First-principles data

sandwich of non-crystalline SiO2 between TiN(001) slabs (oxygen content raised by 1.7 atoms per nm²), Si atom (bonded to 3 O at 1.62 to 1.69 Å and 1 N at 1.74 Å; 2.3 Å into the amorphous SiO2 from the electrode's outer plane) in a stack by r²SCAN ΔSCF (remark: atoms' shifts narrowly missed their lab check; one small model of the interface; the shift's zero is unsure by a few tenths of an eV; the frozen core made Si's shifts 12% too large in test molecules) => core-level Si 2p binding-energy shift (relative to the mean line 3 to 5.5 Å from the metal in the amorphous SiO2) -0.76 eV
rhombohedral LiTaO3 (lithium metatantalate) [No. 161], LiNbO3 structure, under uniaxial tensile stress along [10-1-1] by r²SCAN => transverse strain (perpendicular to the load and to [-12-10], at 1% tensile strain) -0.3 %, transverse strain (perpendicular to the load and to [-12-10], at 2.5% tensile strain) -0.6 %, transverse strain (perpendicular to the load and to [-12-10], at 5% tensile strain) -1.1 %, transverse strain (perpendicular to the load and to [-12-10], at 6.2% tensile strain) -1.3 %, transverse strain (perpendicular to the load and to [-12-10], at 7.5% tensile strain) -1.5 %, transverse strain (perpendicular to the load and to [-12-10], at 8.8% tensile strain) -1.7 %
amorphous multicomponent oxide with In, Ga and Zn cations in a mole ratio of 2:1:1, O atom (bonded to 1 In, 1 Ga and 1 Zn; 2.92 Å from the defect) at an O vacancy holding one H (charge -1; as H on metal; the missing O was bonded to 2 In and 2 Zn; nearest metals Zn at 1.5 Å, Zn at 2.1 Å, In at 2.5 Å, In at 2.5 Å and In at 2.9 Å) by r²SCAN (remark: not checked against measurements; a learned potential made the glass; it may ionize in a larger cell; metals trap two of the electrons, and in HSE06 such forms are almost never as stable as charge +1; includes a lasting rearrangement of the glass; without the cell's charged background, about 0.2 eV higher per unit of positive charge; with the core hole its sign may differ) => initial-state O 1s binding-energy shift (relative to its element's mean in the defect-free film) 0.09 eV, initial-state O 1s binding-energy shift (relative to the same atom without the defect) 0.02 eV
diamond cubic elemental silicon [No. 227], substitutional Tl, net charge -1 e by HSE => distance from Tl to Si (the 4 nearest Si) 2.51 Å, stretching force constant between Tl and Si (the 4 nearest Si) 7.4 eV/Å²
gaseous As(OMe)3, name: trimethoxyarsine by binary-encounter-Bethe (BEB) theory on Hartree-Fock orbitals with an ωB97M-V threshold (remark: not checked against measurements) => total electron-impact ionization cross section at 10 eV 0.0452 Å², total electron-impact ionization cross section at 12 eV 0.308 Å², total electron-impact ionization cross section at 15 eV 1.39 Å², total electron-impact ionization cross section at 20 eV 4.26 Å², total electron-impact ionization cross section at 30 eV 9.33 Å², total electron-impact ionization cross section at 50 eV 14.1 Å²
gas-phase reaction ZnBr2 + HF → ZnFBr + HBr by transition-state theory on r²SCAN-D4//PBE0-D3(BJ) (remark: not checked against measurements; the saddle lies below the separated products; the barrier from the reactants' complex may be much higher) => log10 of the rate per molecule in s⁻¹ under 100 Pa of the co-reactant (200 °C) -0.4, log10 of the rate per molecule in s⁻¹ under 100 Pa of the co-reactant (300 °C) 0.9, log10 of the rate per molecule in s⁻¹ under 100 Pa of the co-reactant (400 °C) 1.4
SiO2(101) surface in the α-cristobalite phase with a silanol number of 4.9 OH/nm² (single silanols), etch step (*O)3SiF + PF5(g) → (*O)2SiF2 + *OPF4 (PF5 breaking the Si-O back bond), 1.63 nm² supercell by transition-state theory on HSE06-D3(BJ)//r²SCAN+rVV10 with a ωB97M-V cluster correction (remark: r2SCAN+rVV10 missed its lab check on barriers) => log10 of the rate of crossing the barrier in s⁻¹ (from the gas at 1 Torr, per free site, 25 °C) -15.3, log10 of the rate of crossing the barrier in s⁻¹ (from the gas at 1 Torr, per free site, 250 °C) -8.8, log10 of the rate of crossing the barrier in s⁻¹ (from the gas at 1 Torr, per free site, 600 °C) -5.2, log10 of the rate constant of crossing the barrier in s⁻¹ (from the adsorbed state, 25 °C) -8.8, log10 of the rate constant of crossing the barrier in s⁻¹ (from the adsorbed state, 250 °C) -0.7, log10 of the rate constant of crossing the barrier in s⁻¹ (from the adsorbed state, 600 °C) 3.7
2×1-reconstructed Ge(001), otherwise Cl-terminated, reaction SiH3CH3(g) → SiH2CH3* + H* (dissociative adsorption) at the two atoms of one dimer (bare Ge and bare Ge), surface cell area 2.56 nm² by r²SCAN+rVV10 => Si-Ge distance at the transition state (a bond that the reaction forms) 2.85 Å, H-Ge distance at the transition state (a bond that the reaction forms) 1.62 Å, Si-H distance at the transition state (a bond that the reaction breaks) 1.91 Å, lower bound on the transition state's imaginary frequency 267 cm-1
clean (111) surface of platinum, one impact of a neutral 4 eV Xe atom, θ_i = 45° from the normal, impact parameters b_1 = 1.69 Å and b_2 = 0.41 Å (both top-layer Pt), T_s = 0 K, at F_max on the projectile by r²SCAN+rVV10 on r²SCAN geometries (remark: not checked against measurements; one trajectory, not a mean) => potential energy (relative to the slab at rest and the projectile far away) 1.08 eV
bare Mo(110), reaction C4H4N* + H2 → pyrrole + H* at a full inhibitor layer of pyrrole (bound by pyrrole → C4H4N* + ½ H2; 4.6 per nm²), 1.54 nm² cell by rev-vdW-DF2//r²SCAN+rVV10 (remark: r2SCAN+rVV10 missed its lab check on layers' densities and losses; a higher saddle may lie on the way) => activation barrier (from the adsorbed state) 0.72 eV, transition-state energy (relative to the separated reactants) 0.64 eV, largest barrier from a minimum on the path itself 1.32 eV
cubic C (carbon) [No. 227], substitutional vanadium by DD-RSH-CAM (remark: this method missed its lab check on levels) => zero phonon line (hole capture at charge -1) 3.05 eV, relaxation energy (hole capture at charge -1) 0.08 eV, mean phonon energy (hole capture at charge -1) 116 meV, lower bound on the Huang Rhys factor (hole capture at charge -1) 0.7, classical barrier to nonradiative capture (hole capture at charge -1) 27.35 eV, emission peak if radiative (hole capture at charge -1) 2.96 eV
aqueous Si–N hydrolysis (cluster: Si(NH2)3-NHCH3, model for: SiCN, reagent: H2O, assisting species: H3PO4), microsolvated by 3 extra waters, 1 mol/L etchant, associative route by LC-ωPBE-D3(BJ)/SMD//B3LYP-D4 (remark: this method missed its lab check; probably overstates the barrier, as another protonated group would leave first; another path, with a much lower barrier, may be taken instead; ωB97M-V's Si-N barriers are far below those from measured etch rates) => Gibbs energy barrier at 25 °C (largest rise from the reactants or any minimum reached first) 47.9 kJ/mol, log10 of the Eyring rate per bond in s⁻¹ (25 °C, 1 mol/L of etchant) 4.4
InGaZnO4 [P2/m], Li on Zn's site next to a vacancy of In, with its cations ordered, on the In site with 6 O neighbours at a mean 2.19 Å, net spin 1 μB at charge -1 and 2 μB at charge -2, in a metastable form at charge -1 by r²SCAN (remark: may be a broken-symmetry spin state; one charge is never the lowest (negative U)) => mass-weighted displacement ΔQ between the charge states (-1/-2) 0.78 amu^½ Å, largest displacement of an atom between the charge states (-1/-2) 0.05 Å
F on O's site in a stack of amorphous HfO2 between TiN(001) electrodes with 5.2 more O per nm², 9.5 Å from the electrode's outer plane at interface 1, in the amorphous HfO2, at a site bonded to 4 Hf, 8.6×10¹³ per cm² by HSE (remark: one site in one model) => charge state at the electrode's Fermi level 1 e, number of Bader electrons that the electrode gains from the defect 0.35, length of the F atom's shortest bond, to Hf 2.2 Å, Bader charge of the F atom -0.83 e
reaction Rh(EtCp)* → Rh(cyclo[C(CHCH3)CHCHCHCH])* + H* on Rh(111) precovered with 4.0 N per nm², 1.01 nm² surface supercell by harmonic transition-state theory on optB88-vdW//rev-vdW-DF2 (remark: the same calculation in rev-vdW-DF2 missed its lab check on clean surfaces' barriers) => log10 of the forward rate constant in s⁻¹ (200 °C) 2.1, log10 of the forward rate constant in s⁻¹ (300 °C) 3.9, log10 of the forward rate constant in s⁻¹ (400 °C) 5.2, log10 of the backward rate constant in s⁻¹ (300 °C, per site at unit coverages) 7.5
Mg-doped wurtzite BeO with Mg on 41.7% of cation sites, fully relaxed, single Be28Mg20O48 SQS, single domain by r²SCAN (remark: not checked against measurements) => elastic constant C11 180 GPa, elastic constant C12 68 GPa, elastic constant C13 107 GPa, elastic constant C33 217 GPa, elastic constant C44 86 GPa